Simulation summary

bare W(110) surface, surface W atom (bonded to H and 10 W, and to C and Zr of the adsorbate; level with the adsorbate-free surface's top heavy atom) beside reacted Zr(NMe2)4 (split into C8H23N4Zr (on W) and H (on W)), coverage 0.88 per nm² | r2SCAN on r2SCAN+rVV10 geometries (remark: other products may be lower) | Bader atomic charge q(W) in the electronic ground state 0.36 e | q_Bader(W) with the core hole (hole charge included) -0.22 e